the aqueous oxidation of the Si-Si bond of SiF2-Si on an edge of a ten-atom cage cut from silicon and capped with H, as on a (100) face (a cluster model of silicon) by H2O2 with F⁻, 3 further explicit waters, etchant at 1 mol/L, its parts already together, an alternative to the lowest path found, multistep oxidation / ωB97M-V/SMD//B3LYP-D4 (remark: this method missed its lab check; the vibrations don't confirm a saddle) / largest free energy barrier at 25 °C measured from the reactants or any preceding minimum 71.4 kJ/mol